Calculated properties

crystal  symmetry  functional  result
Tm2Al3Si2  C2/m  r2SCAN  bulk resistivity times mean free path along the axis where the product is largest 21.7 ×10⁻¹⁶ Ω m²
Pd2MnAl  No. 123  r2SCAN  R(450 nm) 56 %; R(550 nm) 55 %; R(633 nm) 57 %; R(650 nm) 58 %
HfMoGa  No. 74  r2SCAN  main component Vzz of the EFG tensor at Hf -7.88 ×10²¹ V/m²; asymmetry parameter of the electric field gradient at Hf 0.00; absolute value of the nuclear quadrupole coupling constant of hafnium 642 MHz; frequency of the uppermost Hf NQR line 138 MHz; main component Vzz of the EFG tensor at Mo 3.54 ×10²¹ V/m²; asymmetry parameter of the electric field gradient at Mo 0.44
Zr2CoPt  No. 38  r2SCAN  V/N 17.9 Å³ per atom
Ca2Au3Zn2  No. 12  r2SCAN  elastic modulus c44 24.7 GPa; elastic modulus c55 16.3 GPa; elastic modulus c66 28.5 GPa; elastic modulus c15 -1.0 GPa; elastic modulus c25 -10.4 GPa; elastic modulus c35 5.2 GPa
Zr2Pd2Ag  No. 127  r2SCAN  bulk resistivity times mean free path along the axis where the product is largest 14.2 ×10⁻¹⁶ Ω m²
Sc2MnPtC  No. 123  r2SCAN  main component Vzz of the EFG tensor at Sc -9.14 ×10²¹ V/m²; asymmetry parameter of the electric field gradient at Sc 0.22; absolute value of the nuclear quadrupole coupling constant of scandium 48.6 MHz; frequency of the uppermost Sc NQR line 10.4 MHz; main component Vzz of the EFG tensor at Mn -16.1 ×10²¹ V/m²; asymmetry parameter of the electric field gradient at Mn 0.02
Rh4Zn3Ga  No. 123  r2SCAN  nearest-neighbour Rh–Ga distance 2.58 angstrom; nearest-neighbour Rh–Zn distance 2.58 angstrom
YPt9In2  No. 123  r2SCAN  ε2^inter(3 eV) 14; ε2^inter(5 eV) 7.7
Nb4C2AsS  No. 187  r2SCAN  R(450 nm) 43 %; R(550 nm) 53 %; R(633 nm) 58 %; R(650 nm) 58 %
Au2TlP  No. 122  r2SCAN+rVV10 shifted to the HSE06 gap  refractive index n (λ → ∞) 4.36; high-frequency dielectric constant 19.0; refractive index n (λ = 589 nm) 4.06; long-wavelength Δn 0.589; refractive-index anisotropy at 589 nm 1.187; photon energy at which the direct absorption coefficient reaches 1 μm⁻¹ 1.04 eV
V2FeNi  No. 123  r2SCAN  average partial charge on vanadium by Bader partitioning 0.89 e; average partial charge on iron by Bader partitioning -0.73 e; average partial charge on nickel by Bader partitioning -1.04 e